Simulation summary

Within PBEsol on r2SCAN+rVV10 geometries, an unsupported ultrathin film of alpha-phase Al2O3 (corundum, R-3c) consisting of 7 cation layers parallel to (0001) (indexed on a 4.8 × 4.8 × 13.0 Å cell, 2×2 cell, bare, doped with 2 N for O and 1 O vacancy per 78 Å² cell, dopants in the middle layers) (remark: not checked against measurements) is found to have a solution energy with NH3 consumed and H2O released of 4.379 eV per N and a doping-induced change in vacuum-level offset (absolute value) of 0.01 eV.